Simulation summary

## HfFeAs [Pnma]
GGA-PBE results
heat of formation: -0.70 eV per atom

## VFe [Cmmm]
GGA-PBE results
remark: doubtful: it includes the strain energy of another functional's geometry
heat of formation: -0.08 eV per atom

## Cs3LuCl3Br3 [R3m]
GGA-PBE results
heat of formation: -2.12 eV per atom

## LiCu3Ru2S6 [C2/m]
MS2 results
remark: doubtful: it includes the strain energy of another functional's geometry
heat of formation: -0.24 eV per atom

## Mg2Cd3Sn3O8 [C2]
LDA results
remark: doubtful: it includes the strain energy of another functional's geometry
heat of formation: -1.49 eV per atom

## HfNbGa4 [Pmmm]
GGA-PBE results
heat of formation: -0.20 eV per atom

## BaGa2SnO6 [R32]
r²SCAN+rVV10 results
remark: doubtful: it includes the strain energy of another functional's geometry
heat of formation: -2.08 eV per atom

## Ta2MoHg [Fm-3m]
r²SCAN results
heat of formation: 0.30 eV per atom

## ordered W0.25Mo0.75S2 [P63/mmc]
PET-OMat-S+D3(BJ) (machine-learned potential) results
heat of formation: -1.00 eV per atom

## EuGe6C8 [Imm2]
PBE+U results
heat of formation: 0.67 eV per atom

## SnWO5 [Pm]
GGA-PBE results
remark: doubtful: it includes the strain energy of another functional's geometry
heat of formation: -1.72 eV per atom

## Co5Pd [Cm], spins ferromagnetic
r²SCAN results
remark: doubtful: it includes the strain energy of another functional's geometry
heat of formation: 0.05 eV per atom

## ZrSiO4 [F-43m]
GGA-PBE results
heat of formation: -2.96 eV per atom
measured: ZrSiO4 (phase not stated): formation enthalpy -2036 kJ/mol (298 K)

## Pb2SrIrO6 [Fm-3m]
GGA-PBE results
remark: doubtful: it includes the strain energy of another functional's geometry
heat of formation: -1.18 eV per atom

## CdHgBe2Se4 [P3m1]
PET-OMat-S (machine-learned potential) results
heat of formation: -0.48 eV per atom

## ordered Cd0.25Zn0.75S [R3m]
MACE-MPA-0 (machine-learned potential) results
heat of formation: -0.75 eV per atom

## AuInSn2 [P4mm]
revTPSS results
remark: doubtful: it includes the strain energy of another functional's geometry
heat of formation: -0.11 eV per atom

## Mg2Mn2Nb2O9 [P-3c1]
PBE+U results
heat of formation: -2.83 eV per atom

## Co2NCl [P-4m2]
revPBE results
remark: doubtful: it includes the strain energy of another functional's geometry
heat of formation: 0.22 eV per atom

## TaAl [R-3m]
LDA results
heat of formation: -0.06 eV per atom
measured: TaAl (phase not stated): formation enthalpy -19.2 kcal/mol (298 K)

## LiCe2ZnIn2 [P-6m2]
GGA-PBE results
heat of formation: -0.30 eV per atom

## TlYCdN2 [Pmm2]
TPSS results
remark: doubtful: it includes the strain energy of another functional's geometry
heat of formation: -0.06 eV per atom

## CdZnSn2O6 [R3], R3 order with 23% unlike pairs
GGA-PBE results
heat of formation: -1.40 eV per atom

## HfSi [F-43m]
PET-OMat-S (machine-learned potential) results
heat of formation: 0.50 eV per atom
measured: HfSi (Pnma): formation enthalpy -142 kJ/mol (298 K)

## ordered GaTe0.125Se0.875 [P3m1]
r²SCAN+rVV10 results
remark: doubtful: it includes the strain energy of another functional's geometry
heat of formation: -0.62 eV per atom

## Fe5CdO8 [F-43m]
GGA-PBE results
heat of formation: -1.16 eV per atom

## PdNi3Si4 [Pm]
PET-OMat-S (machine-learned potential) results
heat of formation: -0.47 eV per atom

## HfVN2 [P4/mmm]
GGA-PBEsol results
remark: not the ground state; doubtful: it includes the strain energy of another functional's geometry
heat of formation: -1.41 eV per atom

## GaPO4 [I-4]
GGA-PBEsol results
heat of formation: -2.21 eV per atom
measured: GaPO4 (trigonal, P3121): formation enthalpy -2.441 eV/atom

## SrCaSn2O6 [Imm2]
LDA results
heat of formation: -2.64 eV per atom

## ordered Sn0.75Si0.25Se2 [P-3m1]
PBE+D3(BJ) results
heat of formation: -0.33 eV per atom

## NbSiC2 [P3m1]
GGA-PBE results
remark: doubtful: it includes the strain energy of another functional's geometry
heat of formation: 0.06 eV per atom